r2SCAN meta-GGA predicts that monoclinic BaMg3Pt2 (C2/m, No. 12) has a nearest-neighbour Mg–Pt distance of 2.61 angstrom and a nearest-neighbour Ba–Pt distance of 3.40 angstrom.

r2SCAN meta-GGA gives orthorhombic MgRhCuGa (Pmmm, No. 47) a nearest-neighbour Mg–Cu distance of 2.61 angstrom and a nearest-neighbour Rh–Ga distance of 2.61 angstrom.

r2SCAN meta-GGA predicts that cubic Sc2Rh2O7 (Fd-3m, No. 227) has a nearest-neighbour Rh–O distance of 1.96 angstrom and a nearest-neighbour Sc–O distance of 2.12 angstrom.

r2SCAN+rVV10 predicts that Th4Sb2AsP (P2/m) has a nearest-neighbour Th–P distance of 2.91 angstrom, a nearest-neighbour Th–As distance of 2.97 angstrom and a nearest-neighbour Th–Sb distance of 3.17 angstrom.

r2SCAN meta-GGA predicts that monoclinic LiEuYS3 (C2/m, No. 12) has a nearest-neighbour Li–S distance of 2.47 angstrom, a nearest-neighbour Y–S distance of 2.71 angstrom and a nearest-neighbour Eu–S distance of 2.94 angstrom.

r2SCAN meta-GGA predicts that orthorhombic HfZrRhCu (Amm2, No. 38) has a nearest-neighbour Zr–Rh distance of 2.72 angstrom, a nearest-neighbour Hf–Rh distance of 2.74 angstrom and a nearest-neighbour Rh–Cu distance of 2.74 angstrom.

r2SCAN meta-GGA gives tetragonal ordered SrIn0.2Ga0.8 (P4/mmm, No. 123) a nearest-neighbour Sr–Ga distance of 3.37 angstrom and a nearest-neighbour Sr–In distance of 3.50 angstrom.

r2SCAN+U gives Zn2FeSbO6 (P21/m) a nearest-neighbour Sb–O distance of 1.95 angstrom, a nearest-neighbour Zn–O distance of 1.97 angstrom and a nearest-neighbour Fe–O distance of 2.02 angstrom.

r2SCAN+U predicts that Ni3B7O13I (F-43c) has a nearest-neighbour B–O distance of 1.43 angstrom, a nearest-neighbour Ni–O distance of 2.03 angstrom and a nearest-neighbour Ni–I distance of 3.01 angstrom.

r2SCAN meta-GGA predicts that cubic Y3AlN (Pm-3m, No. 221) has a nearest-neighbour Y–N distance of 2.38 angstrom and a nearest-neighbour Y–Al distance of 3.37 angstrom.

r2SCAN meta-GGA predicts that orthorhombic V6MnAl (Amm2, No. 38) has a dNN(V–V) of 2.50 angstrom, a nearest-neighbour V–Mn distance of 2.55 angstrom and a nearest-neighbour V–Al distance of 2.59 angstrom.

r2SCAN meta-GGA predicts that orthorhombic Tb2Ni2Al (Immm, No. 71) has a dNN(Ni–Ni) of 2.52 angstrom, a nearest-neighbour Ni–Al distance of 2.53 angstrom and a nearest-neighbour Tb–Ni distance of 2.86 angstrom.

r2SCAN meta-GGA predicts that tetragonal Ba3LaMg4 (P4/mmm, No. 123) has a nearest-neighbour La–Mg distance of 3.48 angstrom and a nearest-neighbour Ba–Mg distance of 3.75 angstrom.

r2SCAN meta-GGA gives orthorhombic SrCaAuN (Cmcm, No. 63) a nearest-neighbour Ca–N distance of 2.43 angstrom, a nearest-neighbour Sr–N distance of 2.56 angstrom and a dNN(Au–Au) of 2.93 angstrom.

r2SCAN meta-GGA gives monoclinic ordered V3W0.5Mo1.5 (P21/m, No. 11) a nearest-neighbour V–Mo distance of 2.59 angstrom, a dNN(V–V) of 2.62 angstrom and a nearest-neighbour V–W distance of 2.63 angstrom.

r2SCAN+U gives monoclinic Ca2BiMnO6 (P21/m, No. 11) a nearest-neighbour Mn–O distance of 1.94 angstrom, a nearest-neighbour Bi–O distance of 2.06 angstrom and a nearest-neighbour Ca–O distance of 2.30 angstrom.

r2SCAN+rVV10 gives rhombohedral Ba3CeCrS6 (R-3c, No. 167) a nearest-neighbour Cr–S distance of 2.48 angstrom, a nearest-neighbour Ce–S distance of 2.81 angstrom and a nearest-neighbour Ba–S distance of 3.17 angstrom.

r2SCAN meta-GGA gives Na8CeSi6O18 (R-3m) a nearest-neighbour Si–O distance of 1.58 angstrom, a nearest-neighbour Ce–O distance of 2.23 angstrom and a nearest-neighbour Na–O distance of 2.29 angstrom.

r2SCAN+rVV10 predicts that hexagonal CaLaAu2Sb2 (P63/mmc, No. 194) has a nearest-neighbour Au–Sb distance of 2.73 angstrom, a nearest-neighbour La–Au distance of 3.17 angstrom and a nearest-neighbour Ca–Sb distance of 3.28 angstrom.

r2SCAN+rVV10 gives rhombohedral Rb3K2AuBi2 (R-3m, No. 166) a nearest-neighbour Au–Bi distance of 2.74 angstrom, a nearest-neighbour K–Bi distance of 3.59 angstrom, a nearest-neighbour Rb–Au distance of 3.63 angstrom and a nearest-neighbour Rb–K distance of 3.81 angstrom.

r2SCAN+rVV10 gives tetragonal C20H20CuF6N4P (I-4, No. 82) a nearest-neighbour H–C distance of 1.08 angstrom, a nearest-neighbour N–C distance of 1.35 angstrom, a nearest-neighbour P–F distance of 1.62 angstrom and a nearest-neighbour N–Cu distance of 1.99 angstrom.

r2SCAN+rVV10 predicts that orthorhombic RbCdBr3 (rubidium cadmium bromide) (Pnma, No. 62) has a nearest-neighbour Cd–Br distance of 2.66 angstrom and a nearest-neighbour Rb–Br distance of 3.43 angstrom.

r2SCAN meta-GGA predicts that orthorhombic Pd8GaAs2 (Immm, No. 71) has a nearest-neighbour Pd–As distance of 2.53 angstrom and a nearest-neighbour Pd–Ga distance of 2.53 angstrom.

r2SCAN+rVV10 predicts that trigonal K2AgRhCl6 (P-3m1, No. 164) has a nearest-neighbour Rh–Cl distance of 2.36 angstrom, a nearest-neighbour Ag–Cl distance of 2.71 angstrom and a nearest-neighbour K–Cl distance of 3.24 angstrom.

r2SCAN meta-GGA predicts that tetragonal Zr5InSb2 (I4/mcm, No. 140) has a dNN(In–In) of 2.83 angstrom, a dNN(Zr–Zr) of 2.83 angstrom and a nearest-neighbour Zr–Sb distance of 2.95 angstrom.

r2SCAN+rVV10 gives monoclinic Sr2Ca3LaTe6 (C2/m, No. 12) a nearest-neighbour Ca–Te distance of 3.17 angstrom, a nearest-neighbour La–Te distance of 3.25 angstrom and a nearest-neighbour Sr–Te distance of 3.28 angstrom.

r2SCAN meta-GGA gives tetragonal Ba5Zn2Sn (I4/mcm, No. 140) a dNN(Zn–Zn) of 2.54 angstrom, a nearest-neighbour Ba–Zn distance of 3.59 angstrom and a nearest-neighbour Ba–Sn distance of 3.70 angstrom.

r2SCAN+rVV10 gives RbTcCl6 (R-3m) a nearest-neighbour Tc–Cl distance of 2.32 angstrom and a nearest-neighbour Rb–Cl distance of 3.44 angstrom.

r2SCAN meta-GGA gives Ti3Sb (Pmmn) a dNN(Ti–Ti) of 2.81 angstrom and a nearest-neighbour Ti–Sb distance of 2.85 angstrom.

r2SCAN meta-GGA gives orthorhombic ScNiAl2 (Cmcm, No. 63) a nearest-neighbour Ni–Al distance of 2.42 angstrom and a nearest-neighbour Sc–Ni distance of 2.62 angstrom.

r2SCAN+U gives Na2NpF6 (P321) a nearest-neighbour Np–F distance of 2.23 angstrom and a nearest-neighbour Na–F distance of 2.27 angstrom.

r2SCAN meta-GGA gives SrCaPd10 (Pmmm) a dNN(Pd–Pd) of 2.66 angstrom, a nearest-neighbour Ca–Pd distance of 3.04 angstrom and a nearest-neighbour Sr–Pd distance of 3.12 angstrom.